Simulation summary

Crystal  System  Theory  Remark  log10 of the equilibrium fractional coverage by the intact molecule at 250 °C, ignoring reactions
dried amorphous SiO2 surface exposing strained Si sites (free OH density 1.4 nm⁻²)  GeCl4 adsorbed, 1.45 nm² cell, gas at 10 Pa  transition-state theory on r²SCAN+rVV10  not checked against measurements; one patch of a glass that a learned potential made; the slab has a lower form  -7.4